{"formula": "Fe2 N4 O13(110) surface", "sg": "C2", "xc": "r2SCAN+U+rVV10", "specific surface energy [J m⁻²]": 0.18}
{"formula": "Rb2CaZn2Si2H10", "sg": "P-1", "case": "(011) surface", "xc": "r2SCAN meta-GGA", "specific surface energy [J m⁻²]": 0.25}
{"formula": "Li4 O6 Te1 Zn1(010) surface", "sg": "C2/m", "xc": "r2SCAN meta-GGA", "specific surface energy [J m⁻²]": 0.63}
{"formula": "MgZn2Se3", "sg": "Cmc21", "case": "(100) surface", "xc": "r2SCAN meta-GGA", "specific surface energy [J m⁻²]": 0.37}
{"formula": "Al5 C3 N1(213̄0) surface", "sg": "P6₃mc", "xc": "r2SCAN meta-GGA", "specific surface energy [J m⁻²]": 1.84}
{"formula": "Al2TeO6", "sg": "P321", "case": "(10-11) surface", "xc": "r2SCAN meta-GGA", "remark": "may be polar", "specific surface energy [J m⁻²]": 1.36}
{"formula": "Ca10As2S7", "sg": "C2/m", "case": "(105) surface", "xc": "r2SCAN meta-GGA", "remark": "may be polar", "specific surface energy [J m⁻²]": 0.59}
{"formula": "Al2 Cu1 N4 P1(112) surface", "sg": "I4̄2m", "xc": "r2SCAN meta-GGA", "remark": "may be polar", "specific surface energy [J m⁻²]": 2.58}
{"formula": "O8 Sc1 Y3(001) surface", "sg": "C2/m", "xc": "r2SCAN+rVV10", "specific surface energy [J m⁻²]": 0.88}
{"formula": "LiSrCaAlO4", "sg": "P21", "case": "(100) surface", "xc": "r2SCAN+rVV10", "specific surface energy [J m⁻²]": 0.90}
{"formula": "Bi2 Cs1 Cu1 Se4(131) surface", "sg": "Cmc2₁", "xc": "r2SCAN+rVV10", "specific surface energy [J m⁻²]": 0.40}
{"formula": "Br1 S1 Sc1(0001) surface", "sg": "R3m", "xc": "r2SCAN+rVV10", "specific surface energy [J m⁻²]": 0.15}
{"formula": "O6 Pb2 Rh1 Ta1(100) surface", "sg": "Fm3̄m", "xc": "r2SCAN meta-GGA", "specific surface energy [J m⁻²]": 1.11}
{"formula": "HfZrOs2Ir2Al2", "sg": "P-4m2", "case": "(100) surface", "xc": "r2SCAN meta-GGA", "remark": "may be polar", "specific surface energy [J m⁻²]": 2.56}
{"formula": "C2 Re3 W1(101̄2) surface", "sg": "P6̄m2", "xc": "r2SCAN meta-GGA", "specific surface energy [J m⁻²]": 3.85}
{"formula": "Mg1 O5 Zr2(001) surface", "sg": "C2/c", "xc": "r2SCAN meta-GGA", "remark": "may be polar", "specific surface energy [J m⁻²]": 1.94}
{"formula": "C1 N3 Ta4(102) surface", "sg": "Fmm2", "xc": "r2SCAN meta-GGA", "specific surface energy [J m⁻²]": 3.10}
{"formula": "BiSbS3", "sg": "Pnma", "case": "(100) surface", "xc": "r2SCAN+rVV10", "specific surface energy [J m⁻²]": 0.25}
{"formula": "Hf2 Re1 W3(011̄2) surface", "sg": "R3̄m", "xc": "r2SCAN meta-GGA", "specific surface energy [J m⁻²]": 3.47}
{"formula": "Se5 Sn2 Sr1(201) surface", "sg": "Pbam", "xc": "r2SCAN+rVV10", "specific surface energy [J m⁻²]": 0.39}
{"formula": "Cd3 Cu1 Gd1 Hg7 Se8 Te4(110) surface", "sg": "P1", "xc": "r2SCAN+rVV10", "specific surface energy [J m⁻²]": 0.31}
{"formula": "B2 C2 Mg1(100) surface", "sg": "Pnnm", "xc": "r2SCAN meta-GGA", "remark": "may be polar", "specific surface energy [J m⁻²]": 1.82}
{"formula": "CdBe3Te4", "sg": "Pmn21", "case": "(120) surface", "xc": "r2SCAN+rVV10", "specific surface energy [J m⁻²]": 0.46}
{"formula": "Ge2 I24 Mn13(101̄) surface", "sg": "P1̄", "xc": "r2SCAN+U+rVV10", "specific surface energy [J m⁻²]": 0.21}